First-principles data

AlIr (No. 221), tungsten substitutional on aluminum | LAK + defect scattering theory (remark: not checked against measurements; may not be converged with the cell's size; spin-orbit coupling would change it) | specific residual resistivity (dilute limit): 82.2 μΩ cm per at.%